Calculated properties

Task: estimate the r²SCAN result for a substitutional gallium impurity at the strontium site in tausonite (O<sub>3</sub>SrTi).
Answer: shortest Ga–O bond length, q = +1 1.96 angstrom and off-center distance of the Ga dopant, charge state +1 1.07 angstrom

Q: What does r²SCAN give for Ga on Mg's site in MgAl2O4 spinel in Fd-3m?
A: The shortest Ga–O bond length, q = +1 is 1.86 angstrom and the off-center distance of the Ga dopant, charge state +1 is 0.00 angstrom.

Task: estimate the DD-RSH-CAM result for Ga on In's site in bixbyite In2O3 in Ia-3 (on the 8a site with 6 O neighbours at a mean 2.18 Å) (remark: this charge state isn't settled).
Answer: shortest Ga–O bond length, q = +2 1.86 angstrom, off-center distance of the Ga dopant, charge state +2 0.33 angstrom, shortest Ga–O bond length, q = 0 2.05 angstrom and off-center distance of the Ga dopant, charge state 0 0.00 angstrom